Simulation summary

- amorphous In-Ga-Zn-O (In:Ga:Zn = 3:1:1), O atom (bonded to 1 In and 2 Ga; 3.27 Å from the defect) at an O vacancy with one H 2.8 Å away (charge -1; as H on metal; the missing O was bonded to 3 In and 1 Ga; the metals nearest to the vacant site are Ga at 1.4 Å, In at 2.0 Å, In at 2.5 Å, In at 3.6 Å and Ga at 3.9 Å): HSE06 on r2SCAN geometries (remark: such values missed their lab check; a learned potential made the glass; metals trap two of the electrons, and in HSE06 such forms are almost never as stable as charge +1) ¹⁷O quadrupolar coupling constant C_Q 6.32 MHz
- amorphous GaZnO_x (Ga/Zn = 2/1), O atom (bonded to 2 Ga and 1 Zn; 2.78 Å from the defect) at interstitial H (charge -1; as H on metal; nearest metals Ga at 1.6 Å, Zn at 2.1 Å, Zn at 2.8 Å, Ga at 2.9 Å and Zn at 3.5 Å): HSE06 on r2SCAN geometries (remark: such values missed their lab check; a learned potential made the glass; usually not the lowest form at this charge; includes a lasting rearrangement of the glass) ¹⁷O quadrupolar coupling constant C_Q 5.81 MHz
- amorphous In-Ga-Zn-O (In:Ga:Zn = 1:2:1), O atom (bonded to 2 In, 1 Ga and 1 Zn; 3.97 Å from the defect) at an O vacancy with one H 3.9 Å away (charge -1; as H on metal; the missing O was bonded to 1 In and 2 Ga; the metals nearest to the vacant site are In at 1.4 Å, Ga at 1.7 Å, Zn at 2.2 Å, Ga at 2.8 Å and Zn at 3.6 Å): LAK on r2SCAN geometries (remark: such values missed their lab check; a learned potential made the glass; metals trap two of the electrons, and in HSE06 such forms are almost never as stable as charge +1) ¹⁷O quadrupolar coupling constant C_Q -2.45 MHz
- amorphous In-Ga-Zn-O (In:Ga:Zn = 1:4:1), O atom (bonded to 2 Ga and 1 Zn; 2.66 Å from the defect) at an O vacancy holding one H (charge +1; as H on metal; the missing O was bonded to 1 In, 1 Ga and 1 Zn; nearest metals Ga at 1.9 Å, In at 2.1 Å, Zn at 2.2 Å, Ga at 3.5 Å and Zn at 3.6 Å): r²SCAN (remark: such values missed their lab check; a learned potential made the glass) ¹⁷O quadrupolar coupling constant C_Q 4.81 MHz, asymmetry parameter η of the electric field gradient tensor 0.49
- amorphous In-Ga-Zn-O (In:Ga:Zn = 2:3:1), O atom (bonded to 2 In and 1 Ga; 2.42 Å from the defect) at interstitial H (charge +1; as a hydroxyl; nearest metals Ga at 2.5 Å, In at 2.6 Å, In at 2.6 Å, In at 2.8 Å and Zn at 3.2 Å): HSE06 on r2SCAN geometries (remark: such values missed their lab check; a learned potential made the glass; includes a lasting rearrangement of the glass) ¹⁷O quadrupolar coupling constant C_Q 4.69 MHz
- amorphous In-Ga-Zn-O (In:Ga:Zn = 3:2:1), O atom (bonded to 3 In and 1 Ga; 3.59 Å from the defect) at interstitial H (charge -1; as H on metal; nearest metals In at 1.8 Å, Ga at 2.4 Å, Ga at 2.9 Å, In at 2.9 Å and Zn at 3.0 Å): LAK on r2SCAN geometries (remark: such values missed their lab check; a learned potential made the glass; usually not the lowest form at this charge) ¹⁷O quadrupolar coupling constant C_Q 2.41 MHz
- low-density a-InGaZnO₄ (ρ = 5.24 g/cm³), O atom (bonded to 1 In, 1 Ga and 1 Zn; 2.80 Å from the defect) at an O vacancy holding one H (charge -1; as H on metal; the missing O was bonded to 1 In, 1 Ga and 1 Zn; nearest metals Ga at 1.5 Å, Zn at 1.7 Å, In at 2.3 Å, Zn at 3.0 Å and Zn at 3.3 Å): HSE06 on r2SCAN geometries (remark: such values missed their lab check; a learned potential made the glass; it may ionize in a larger cell; metals trap two of the electrons, and in HSE06 such forms are almost never as stable as charge +1) ¹⁷O quadrupolar coupling constant C_Q -2.91 MHz
- amorphous InGaO_x (In/Ga = 3/1), O atom (bonded to 1 In and 2 Ga; 2.55 Å from the defect) at an O vacancy holding one H (charge +1; as H on metal; the missing O was bonded to 2 In and 2 Ga; nearest metals Ga at 1.9 Å, In at 2.3 Å, Ga at 2.4 Å, In at 2.5 Å and Ga at 3.4 Å): HSE06 on r2SCAN geometries (remark: such values missed their lab check; a learned potential made the glass; the structure isn't a minimum in HSE06; includes a lasting rearrangement of the glass; the sign means little, as η is near 1) ¹⁷O quadrupolar coupling constant C_Q 5.24 MHz
- amorphous In-Ga-Zn-O (In:Ga:Zn = 10:1:1), O atom (bonded to 3 In and 1 Zn at 1.95 to 2.29 Å), defect-free, quenched sample 6: HSE06 on r2SCAN geometries (remark: such values missed their lab check; a learned potential made the glass) ¹⁷O quadrupolar coupling constant C_Q -1.33 MHz
- amorphous InZnO_x (In/Zn = 1/1), O atom (bonded to 2 In and 3 Zn at 2.14 to 2.35 Å), defect-free, quenched sample 5: HSE06 on r2SCAN geometries (remark: such values missed their lab check; a learned potential made the glass) ¹⁷O quadrupolar coupling constant C_Q 1.85 MHz
- amorphous In-Ga-Zn-O (In:Ga:Zn = 5:1:6), O atom (bonded to 3 In and 1 Zn at 2.03 to 2.34 Å), defect-free, quenched sample 5: r²SCAN (remark: such values missed their lab check; a learned potential made the glass) ¹⁷O quadrupolar coupling constant C_Q -3.32 MHz, asymmetry parameter η of the electric field gradient tensor 0.24
- amorphous In-Zn oxide (In:Zn = 2:1), O atom (bonded to 2 In and 1 Zn; 2.75 Å from the defect) at interstitial H (charge -1; as H on metal; nearest metals Zn at 1.7 Å, In at 2.1 Å, In at 2.2 Å, In at 3.0 Å and In at 3.0 Å): HSE06 on r2SCAN geometries (remark: such values missed their lab check; a learned potential made the glass; usually not the lowest form at this charge) ¹⁷O quadrupolar coupling constant C_Q 4.92 MHz
- amorphous InGaO_x (In/Ga = 1/2), O atom (bonded to 2 In and 1 Ga; 3.12 Å from the defect) at an O vacancy (charge 0; the missing O was bonded to 1 In and 2 Ga; nearest metals Ga at 1.5 Å, In at 1.9 Å, Ga at 2.4 Å, In at 3.2 Å and Ga at 3.6 Å): HSE06 on r2SCAN geometries (remark: such values missed their lab check; a learned potential made the glass) ¹⁷O quadrupolar coupling constant C_Q 5.27 MHz
- amorphous InZnO_x (In/Zn = 1/2), O atom (bonded to 2 In and 2 Zn; 2.71 Å from the defect) at an O vacancy holding two H (charge 0; as two H on metals; the missing O was bonded to 1 In and 3 Zn; nearest metals Zn at 1.9 Å, Zn at 2.0 Å, In at 2.1 Å, Zn at 2.7 Å and Zn at 2.9 Å): HSE06 on r2SCAN geometries (remark: such values missed their lab check; a learned potential made the glass) ¹⁷O quadrupolar coupling constant C_Q -3.09 MHz
- amorphous InGaO_x (In/Ga = 1/5), O atom (bonded to 3 Ga; 3.23 Å from the defect) at interstitial H (charge -1; as a hydroxyl; nearest metals Ga at 2.6 Å, Ga at 2.6 Å, Ga at 2.7 Å, Ga at 2.8 Å and Ga at 3.0 Å): r²SCAN (remark: such values missed their lab check; a learned potential made the glass; metals trap two of the electrons, and in HSE06 such forms are almost never as stable as charge +1; includes a lasting rearrangement of the glass; the sign means little, as η is near 1) ¹⁷O quadrupolar coupling constant C_Q -3.86 MHz, asymmetry parameter η of the electric field gradient tensor 0.95
- amorphous In-Ga-Zn oxide (In:Ga:Zn = 2:1:3), O atom (bonded to 1 In and 3 Zn; 3.43 Å from the defect) at an O vacancy (charge 0; the missing O was bonded to 2 In and 2 Zn; nearest metals In at 1.6 Å, Zn at 1.8 Å, In at 2.3 Å, Zn at 2.5 Å and Zn at 3.4 Å): LAK on r2SCAN geometries (remark: such values missed their lab check; a learned potential made the glass) ¹⁷O quadrupolar coupling constant C_Q 1.45 MHz
- amorphous In-Ga-Zn oxide (In:Ga:Zn = 1:1:4), O atom (bonded to 1 In, 1 Ga and 1 Zn; 2.86 Å from the defect) at an O vacancy holding one H (charge -1; as H on metal; the missing O was bonded to 1 In and 3 Zn; nearest metals Zn at 1.7 Å, Zn at 1.9 Å, Zn at 2.0 Å, In at 2.4 Å and Zn at 3.6 Å): r²SCAN (remark: such values missed their lab check; a learned potential made the glass; it may ionize in a larger cell; metals trap two of the electrons, and in HSE06 such forms are almost never as stable as charge +1; includes a lasting rearrangement of the glass) ¹⁷O quadrupolar coupling constant C_Q 4.65 MHz, asymmetry parameter η of the electric field gradient tensor 0.41
- amorphous Ga-Zn oxide (Ga:Zn = 1:1), O atom (bonded to 2 Ga and 2 Zn at 1.90 to 2.00 Å), defect-free, quenched sample 4: HSE06 on r2SCAN geometries (remark: such values missed their lab check; a learned potential made the glass) ¹⁷O quadrupolar coupling constant C_Q 1.68 MHz
- amorphous InGaO_x (In/Ga = 2/1), O atom (bonded to 3 In; 2.61 Å from the defect) at an O vacancy with one H 4.1 Å away (charge -1; as H on metal; the missing O was bonded to 1 In and 2 Ga; the metals nearest to the vacant site are In at 1.6 Å, In at 1.6 Å, In at 2.9 Å, In at 3.2 Å and Ga at 3.5 Å): HSE06 on r2SCAN geometries (remark: such values missed their lab check; a learned potential made the glass; metals trap two of the electrons, and in HSE06 such forms are almost never as stable as charge +1) ¹⁷O quadrupolar coupling constant C_Q 4.54 MHz
- amorphous In-Ga-Zn-O (In:Ga:Zn = 1:1:2), O atom (bonded to 1 In, 1 Ga and 1 Zn; 2.78 Å from the defect) at an O vacancy with one H 2.1 Å away (charge -1; as H on metal; the missing O was bonded to 2 Ga and 1 Zn; the metals nearest to the vacant site are Ga at 1.4 Å, Ga at 1.4 Å, Zn at 2.1 Å, In at 3.1 Å and Zn at 3.1 Å): LAK on r2SCAN geometries (remark: such values missed their lab check; a learned potential made the glass; metals trap two of the electrons, and in HSE06 such forms are almost never as stable as charge +1) ¹⁷O quadrupolar coupling constant C_Q 4.86 MHz
- am-Ga₂O₃, O atom (bonded to 3 Ga; 3.88 Å from the defect) at interstitial H (charge +1; as a hydroxyl; nearest metals Ga at 2.3 Å, Ga at 2.4 Å, Ga at 2.7 Å, Ga at 2.7 Å and Ga at 3.0 Å): r²SCAN (remark: such values missed their lab check; a learned potential made the glass) ¹⁷O quadrupolar coupling constant C_Q 5.63 MHz, asymmetry parameter η of the electric field gradient tensor 0.42
- amorphous InZnO_x (In/Zn = 1/5), O atom (bonded to 1 In and 3 Zn at 1.91 to 2.22 Å) (the lower in coupling of 2 such), defect-free, quenched sample 4: r²SCAN (remark: such values missed their lab check; a learned potential made the glass) ¹⁷O quadrupolar coupling constant C_Q 2.41 MHz, asymmetry parameter η of the electric field gradient tensor 0.70
- amorphous In-Ga-Zn oxide (In:Ga:Zn = 1:3:2), O atom (bonded to 2 Ga and 1 Zn; 2.64 Å from the defect) at an O vacancy with one H 3.8 Å away (charge -1; as H on metal; the missing O was bonded to 3 Ga; the metals nearest to the vacant site are Ga at 1.4 Å, In at 2.1 Å, Zn at 2.4 Å, Ga at 3.3 Å and Ga at 3.4 Å): r²SCAN (remark: such values missed their lab check; a learned potential made the glass; metals trap two of the electrons, and in HSE06 such forms are almost never as stable as charge +1) ¹⁷O quadrupolar coupling constant C_Q 4.74 MHz, asymmetry parameter η of the electric field gradient tensor 0.30
- amorphous In-Ga-Zn oxide (In:Ga:Zn = 1:3:6), O atom (bonded to 2 Ga and 1 Zn; 2.87 Å from the defect) (the higher in coupling of 2 such) at an O vacancy holding one H (charge +1; as H on metal; the missing O was bonded to 1 Ga and 3 Zn; nearest metals Ga at 1.8 Å, Zn at 2.0 Å, Zn at 2.3 Å, Zn at 2.8 Å and Ga at 3.4 Å): r²SCAN (remark: such values missed their lab check; a learned potential made the glass) ¹⁷O quadrupolar coupling constant C_Q 5.08 MHz, asymmetry parameter η of the electric field gradient tensor 0.65